- PbAt2 (space group P63mc), sheet, 1 layer: DFT (PBEsol) conduction-band effective mass 0.19 m_0
- tetragonal ZnAl2SiAs4 (space group I-42m, tetragonal): rSCAN (remark: doubtful) conduction-band effective mass 0.35 m_0
- rhombohedral KBiSeTe (space group R3m, rhombohedral): DFT (LDA) conduction-band effective mass 0.14 m_0
- rhombohedral Ga2CrAlO6 (space group R3, rhombohedral): DFT (PBEsol) conduction-band effective mass 0.40 m_0
- cubic FrTlCl3 (space group Fm-3m, cubic): HISS conduction-band effective mass 0.35 m_0
- RbLiTe (space group P4/nmm): DFT (r2SCAN) conduction-band effective mass 0.26 m_0
- K4In3GaS8 (space group P1): DFT (PBEsol) conduction-band effective mass 0.32 m_0
- K4AgCl5 (space group I4): DFT (PBEsol) conduction-band effective mass 0.47 m_0
- orthorhombic SnPb2TeO4Br2 (space group Amm2, orthorhombic): MS0 conduction-band effective mass 0.33 m_0
- tetragonal barium thioaluminate (space group I422, tetragonal): r2SCAN+D4 conduction-band effective mass 0.64 m_0
- monoclinic Ge2ZrF8 (space group C2/m, monoclinic), atomically thin sheet, 3 layers: rVV10 (remark: doubtful) conduction-band effective mass 2.07 m_0
- orthorhombic SrLaCuS3 (space group Cmcm, orthorhombic): DFT (PBEsol) conduction-band effective mass 0.83 m_0